Computed values

4H-MnSrO3 [P6_3/mmc] was studied in r2SCAN+U, where its density of states effective mass for electrons equals 4.7 m_0, its effective density of states for electrons at room temperature equals 2.6e+20 cm^-3, its separation between the lowest conduction band and the next one of the same spin equals 0.00 eV, its hole effective mass equals 1.7 m_0, its density of states effective mass of holes equals 1.6 m_0 and its N_V (300 K) equals 5.1e+19 cm^-3.

RbAcMgSe3 (rubidium actinium magnesium selenide) [P2_1/m] was studied in r2SCAN+rVV10, where its ΔE_f equals -1.81 eV per atom.

Within r2SCAN+rVV10 shifted to the HSE06 gap, Cs3Ce3ThTe8 (cesium cerium thorium telluride) [R-3m] is found to have a refractive index extrapolated to infinite wavelength of 2.28, an ion-clamped dielectric constant of 5.19, a 589 nm refractive index of 2.46, an optical anisotropy Δn in the long-wavelength limit of 0.142, a Δn at 589 nm of 0.238 and a direct-transition absorption onset at α = 1 × 10⁴ cm⁻¹ of 2.16 eV.

Within r2SCAN+U, Y2MnSnO6 [R3] is found to have a ΔE_f of -2.94 eV per atom.

La2Cu2In3 intermetallic [C2/m] was studied in r2SCAN, where its colour parameter L* equals 81, its CIE a* equals 1, its CIELAB b* equals 4 and its chroma in the CIE L*a*b* colour space equals 4.

Within r2SCAN+U, Rb2PbCoF6 (rubidium lead cobalt fluoride) [C2/m] is found to have a total magnetic moment per atom of 0.00 Bohr magnetons per atom.

SnH2I2 [C2/m] was studied in r2SCAN+rVV10, where its m_e* equals 0.54 m_0.

Pd2Cu5Zn intermetallic [Pbam] was studied in r2SCAN, where its closest Cu–Cu contact distance equals 2.57 Å and its distance between the nearest palladium and zinc atoms equals 2.57 Å.

Within r2SCAN, RbK2NaH4 (rubidium potassium sodium hydride) [Cmcm] is found to have a splitting of the top two valence bands of 0.00 eV.

CaCo2Zn intermetallic [R3m] was studied in r2SCAN, where its m(Ca) equals -0.09 μ_B and its m(Zn) equals -0.05 μ_B.

Hf3Zr4Ti intermetallic [Pmm2] was studied in r2SCAN, where its plasma frequency equals 3.11 eV, its RMS Fermi velocity equals 2.77 ×10⁵ m/s, its ρλ equals 15.3 ×10⁻¹⁶ Ω m², its minimum plasma energy ħω_p equals 2.91 eV, its maximum plasma energy ħω_p equals 3.44 eV and its figure of merit ρλ along the optimal transport axis equals 13.3 ×10⁻¹⁶ Ω m².

Within r2SCAN, Ca3PbH2 (calcium lead hydride) [Cmcm] is found to have a rigidity modulus of 26.6 GPa, a tensile modulus of 64.3 GPa, a Poisson's ratio ν of 0.21, a D_calc of 4.10 g cm⁻³, an incompressibility K of 36.2 GPa and an elastic anisotropy (universal index) of 0.36.